Calculated properties

GdNaO2(0 0 1) (I41/amd, No. 141), 8.0 Å film
functional: PBE
E_vac − E_VBM: 4.0 eV

Ge3Sn2SiN8 (Pm, No. 6)
functional: LDA
electron band mass: 0.27 mₑ

CdSnSiGeO7 (P1)
functional: PBEsol
ΔH_f: -2.0 eV per atom

AuCsO (I4/mmm, No. 139)
functional: PBE+D3(BJ)
ΔH_f: -0.9 eV per atom

ZrO2 (P42/nmc), Y substituting for Zr, 1 in 8
functional: AM05
theoretical largest energy gap near the Fermi level: 4.071 eV
theoretical energy of the lowest unoccupied state relative to the highest occupied state: 0.000 eV
experiment: undoped ZrO2 (tetragonal, P42/nmc): band gap 5.8 eV

Mg3SSeTe (P3m1, No. 156), neutral tellurium monovacancy, 54-atom cell, from the pure elements
functional: PBE
energy of formation: 2.7 eV

niobium diarsenide(1 0 0) (C2/m, No. 12), 16.4 Å film
functional: PBEsol
WF: 4.8 eV

KNa2AsO4 (I-42m), (100) surface, 8.6 Å film
functional: r2SCAN
electron affinity: 2.7 eV